Computed values

| formula | symmetry | case | functional | remark | result |
|---|---|---|---|---|---|
| rock-salt TaC | Fm-3m | Sc dopant on a Ta site, 1 in 27 | r2SCAN meta-GGA | - | lattice constant a 4.466 angstrom; ⟨dNN⟩ (dopant site, 6-fold coordination) 2.264 angstrom; per-atom volume change ΔV/V0 0.235 % |
| pyrochlore Mn2Sb2O7 | - | F dopant on an O site (4-fold site), 1 in 28 | r2SCAN+rVV10 | not the ground state; doubtful: it includes the strain energy of another functional's geometry | energy of substitution -0.95 eV |
| Zn3FeY4 | P4/mmm | neutral Zn antisite on the Y site (8-fold site), 32-atom cell | DFT (PBEsol) | doubtful | net spin magnetic moment per cell 4.34 μB |
| Ni2Fe3(001) slab | Pmna | 11.3 Å film | PET-OMat-S (machine-learned potential) | - | E_surf 2.14 J/m^2 |